Computed values

| Formula | Symmetry | System | Functional | Remark | Result | experiment |
|---|---|---|---|---|---|---|
| Ti₄NiZn | P4/mmm, tetragonal | - | LAK | - | density of states within about 0.2 eV of the Fermi level 0.687 states/eV per atom | - |
| ZnZr₃ | Pmm2, orthorhombic | - | PBEsol | - | volume 20.2 Å³ per atom | - |
| MgGe₂Zn₄O₇ | R3m, rhombohedral | - | HSE03 | - | calculated band gap 0.90 eV | - |
| calcium titanate-type magnesium aluminate | - | +0.5% [001] uniaxial strain | r2SCAN | - | static dielectric constant 14.1 | unstrained MgAl2O4 (spinel, Fd-3m): static permittivity = 8.5 |
| Mo4GaGe | P4/mmm | - | HSE06 | - | density of states within about 0.2 eV of the Fermi level 0.575 states/eV per atom | - |
| MgCdHgZnO4 | Cm | - | LDA | doubtful: it includes the strain energy of another functional's geometry | formation energy -1.56 eV per atom | - |
| Zr₃InN | Pm3̄m, cubic | - | r2SCAN | - | lowest optical phonon at the zone centre (negative if imaginary) 103.6 cm⁻¹ | - |
| Cs2K2BeAs2 | R-3m | - | PBEsol | - | lowest optical phonon at the zone centre (negative if imaginary) 29.95 cm⁻¹ | - |
| Na₂LiInI₄ | I4/mmm, tetragonal | - | HISS+SOC | - | bulk modulus 17 GPa | - |
| Rh₂Ga₂Sn | P3̄m1, trigonal | - | r2SCAN | - | volume 16.9 Å³ per atom | - |
| Cs₂TeS₂ | Cmc2₁, orthorhombic | - | r2SCAN | - | hole mass (harmonic mean over directions) 4.944 m_e; highest zone-centre vibration of the computed cell 345.7 cm⁻¹ | - |
| MgGa₂ | R32, rhombohedral | - | r2SCAN | - | density of states within about 0.2 eV of the Fermi level 0.329 states/eV per atom; Drude plasma energy (mean over directions) 9.274 eV; Drude plasma energy (along c) 9.483 eV; resistivity times mean free path, ρλ (mean over directions) 7.745 10⁻¹⁶ Ω m²; resistivity times mean free path, ρλ (along c) 7.229 10⁻¹⁶ Ω m² | - |
| BaMgRh₂N₂ | P4/mmm, tetragonal | using the CaMgRh₂N₂ cell parameters | r2SCAN | - | density of states within about 0.2 eV of the Fermi level 0.624 states/eV per atom | - |
| Sr₂AgO₂Cl | R3̄m, rhombohedral | - | PET-MAD-S 1.6 (machine-learned potential) | - | lowest optical phonon at the zone centre (negative if imaginary) 54.31 cm⁻¹; mean lattice thermal conductivity at 300 K 4.485 W/(m K); lattice thermal conductivity across the c axis at 300 K 4.938 W/(m K); lattice thermal conductivity along the c axis at 300 K 3.577 W/(m K); mean lattice thermal conductivity at 300 K with a single isotope of each element 4.536 W/(m K) | - |
| ZrTa₃Si₂ | Fmm2, orthorhombic | - | PBEsol | - | density of states within about 0.2 eV of the Fermi level 0.586 states/eV per atom; shear modulus (Hill average) 126.2 GPa; Young's modulus (Hill average) 313.1 GPa; resistivity times mean free path, ρλ (mean over directions) 13.61 10⁻¹⁶ Ω m²; Poisson's ratio (Hill average) 0.240; longitudinal speed of sound in a polycrystal 5.638 km/s | - |
| InGaS₂ | P3m1, trigonal | - | rVV10 | - | calculated band gap 0.52 eV | - |